| Formula | System | Functional | Remark | Result |
|---|---|---|---|---|
| a-HfO$_2$ (6.7 F/nm²) | N atom (bonded to 2 C and Si, and to Hf of the surface) of intact adsorbed SiMe3(NMe2), adsorbed at an areal density of 0.84/nm² | r2SCAN+rVV10 | one small patch, and a learned potential made the glass; the surface is metastable, as it has a lower form | distance from N to its nearest bonded C neighbour 1.48 Å; maximum bond distance r$_{max}$(N–C) 1.49 Å; d(N–Si) 1.82 Å; adsorbate–surface N–Hf bond length 2.53 Å; height above the topmost non-hydrogen atom of the adsorbate-free surface -1.1 Å |
| α-cristobalite SiO$_2$(101) surface with 4.9 single silanol groups per nm² | N atom (in C11H24N3Zr; bonded to 2 C and Zr; accepting an H bond from O; one of 2 alike) of reacted ZrCp(NMe2)3 (turned into C11H24N3Zr (with H from the slab, on O)), adsorbed at an areal density of 0.61/nm² | r2SCAN+rVV10 | other products may be lower | distance from N to its nearest bonded C neighbour 1.45 Å; maximum bond distance r$_{max}$(N–C) 1.46 Å; d(N–Zr) 2.19 Å; H···A distance as acceptor A in O–H···A 1.69 Å; height above the topmost non-hydrogen atom of the adsorbate-free surface 1.8 Å |
| Ru(0001) slab with H adatoms in threefold fcc sites at full monolayer coverage | N atom (in C8H25N4Ti, which has no bond to the surface; bonded to 2 C and Ti; one of 3 alike) of reacted Ti(NMe2)4 (turned into C8H25N4Ti (with H from the slab, with no bond to the surface)), adsorbed at an areal density of 0.99/nm² | r2SCAN+rVV10 | other products may be lower | distance from N to its nearest bonded C neighbour 1.44 Å; maximum bond distance r$_{max}$(N–C) 1.45 Å; d(N–Ti) 1.87 Å; height above the topmost non-hydrogen atom of the adsorbate-free surface 5.0 Å |
| gaseous (cyclopentadienyl)tris(dimethylamido)titanium (TiCp(NMe2)3) | N atom (bonded to 2 C and Ti; one of 3 alike), isolated molecule | r2SCAN+rVV10 | - | distance from N to its nearest bonded C neighbour 1.44 Å; maximum bond distance r$_{max}$(N–C) 1.45 Å; d(N–Ti) 1.93 Å |
| Cu(111) (clean surface) | N atom (in C6H15InN; bonded to 3 C, and to Cu of the surface) of reacted (3-dimethylaminopropyl)dimethylindium (split into C6H15InN (on Cu) and CH3 (on Cu)), adsorbed at an areal density of 1.14/nm² | r2SCAN+rVV10 | other products may be lower | distance from N to its nearest bonded C neighbour 1.47 Å; maximum bond distance r$_{max}$(N–C) 1.49 Å; adsorbate–surface N–Cu bond length 2.22 Å; height above the topmost non-hydrogen atom of the adsorbate-free surface 2.5 Å |
| gaseous tetrakis(diethylamido)hafnium (Hf(NEt2)4) | N atom (bonded to 2 C and Hf; one of 4 alike), free molecule | r2SCAN+rVV10 | - | distance from N to its nearest bonded C neighbour 1.45 Å; maximum bond distance r$_{max}$(N–C) 1.46 Å; d(N–Hf) 2.05 Å |
| OH/H-terminated Si(100)-(2×1) (one of each per dimer, all OH on the same side of the dimer row) | N atom (in C9H24HfN3; bonded to 2 C and Hf; one of 3 alike) of the adsorbed product of the step O-H* + Hf(NEtMe)4 → O-Hf(NEtMe)3* + HNEtMe, adsorbed at an areal density of 0.85/nm² | r2SCAN+rVV10 | the product may have lower forms | distance from N to its nearest bonded C neighbour 1.45 Å; maximum bond distance r$_{max}$(N–C) 1.46 Å; d(N–Hf) 2.02 Å; height above the topmost non-hydrogen atom of the adsorbate-free surface 2.6 Å |
| bare (110) face of NiAl | N atom (bonded to 2 C and Si, and to Al of the surface; one of 2 alike) of intact adsorbed SiH(NMe2)3, adsorbed at an areal density of 1.08/nm² | r2SCAN+rVV10 | at best metastable, as a reacted form is lower | distance from N to its nearest bonded C neighbour 1.48 Å; maximum bond distance r$_{max}$(N–C) 1.49 Å; d(N–Si) 1.78 Å; adsorbate–surface N–Al bond length 2.28 Å; height above the topmost non-hydrogen atom of the adsorbate-free surface 2.5 Å |
| clean α-Al$_2$O$_3$(0001) slab | N atom (bonded to 2 C and Zr) of intact adsorbed Zr(NEtMe)4, adsorbed at an areal density of 0.73/nm² | r2SCAN+rVV10 | - | distance from N to its nearest bonded C neighbour 1.45 Å; maximum bond distance r$_{max}$(N–C) 1.46 Å; d(N–Zr) 2.12 Å; height above the topmost non-hydrogen atom of the adsorbate-free surface 4.0 Å |
| bare Mo(110) | N atom (in C4H12NSi; bonded to 2 C and Si, and to Mo of the surface) of reacted SiMe3(NMe2) (split into C4H12NSi (on Mo) and CH3 (on Mo)), coverage 0.89 per nm² | r2SCAN+rVV10 | other products may be lower | distance from N to its nearest bonded C neighbour 1.46 Å; maximum bond distance r$_{max}$(N–C) 1.47 Å; d(N–Si) 1.84 Å; adsorbate–surface N–Mo bond length 2.27 Å; height above the topmost non-hydrogen atom of the adsorbate-free surface 2.3 Å |
| adsorbate-free In$_2$O$_3$(111) in the bixbyite structure | N atom (in C2H6N; bonded to 2 C, and to 2 In of the surface) of the adsorbed product of the step SiMe3(NMe2) → SiMe3* + NMe2*, adsorbed at an areal density of 0.56/nm² | r2SCAN+rVV10 | the product may have lower forms | distance from N to its nearest bonded C neighbour 1.46 Å; maximum bond distance r$_{max}$(N–C) 1.47 Å; distance from N to the nearest surface In atom 2.35 Å; d$_{max}$(N–In_surf) 2.36 Å; height above the topmost non-hydrogen atom of the adsorbate-free surface 0.7 Å |
| gaseous tetramethylethylenediamine (tmeda) | N atom (bonded to 3 C; one of 2 alike), free molecule | r2SCAN+rVV10 | - | distance from N to its nearest bonded C neighbour 1.45 Å; maximum bond distance r$_{max}$(N–C) 1.46 Å |
| β-Si3N4(0001) with 6.0 NH2 and 6.0 NH per nm² | N atom (in C6H18HfN3; bonded to 2 C and Hf; accepting an H bond from N; one of 3 alike) of the adsorbed product of the step N-H* + HfCp(NMe2)3 → N-Hf(NMe2)3* + CpH, coverage 0.67 per nm² | r2SCAN+rVV10 | the product may have lower forms | distance from N to its nearest bonded C neighbour 1.45 Å; maximum bond distance r$_{max}$(N–C) 1.46 Å; d(N–Hf) 2.12 Å; H···A distance as acceptor A in N–H···A 2.14 Å; height above the topmost non-hydrogen atom of the adsorbate-free surface 2.4 Å |
| clean CoSi$_2$(111) surface with Si–Co–Si trilayer termination | N atom (bonded to 2 C and Hf, and to Si of the surface; one of 3 alike) of intact adsorbed Hf(NEtMe)4, adsorbed at an areal density of 0.91/nm² | r2SCAN+rVV10 | - | distance from N to its nearest bonded C neighbour 1.48 Å; maximum bond distance r$_{max}$(N–C) 1.50 Å; d(N–Hf) 2.29 Å; adsorbate–surface N–Si bond length 1.87 Å; height above the topmost non-hydrogen atom of the adsorbate-free surface 1.9 Å |
| amorphous InGaZnO$_4$ with 6.9 OH groups/nm² | N atom (bonded to 2 C and Sn; accepting an H bond from O) of intact adsorbed Sn(NMe2)4, adsorbed at an areal density of 0.86/nm² | r2SCAN+rVV10 | one small patch, and a learned potential made the glass; the surface is metastable, as it has a lower form; at best metastable, as a reacted form is lower | distance from N to its nearest bonded C neighbour 1.46 Å; maximum bond distance r$_{max}$(N–C) 1.47 Å; d(N–Sn) 2.09 Å; H···A distance as acceptor A in O–H···A 1.68 Å; height above the topmost non-hydrogen atom of the adsorbate-free surface 0.6 Å |
| gaseous N-methylmethanimine (MeNCH2) | N atom (bonded to 2 C), isolated molecule | r2SCAN+rVV10 | - | distance from N to its nearest bonded C neighbour 1.26 Å; maximum bond distance r$_{max}$(N–C) 1.44 Å |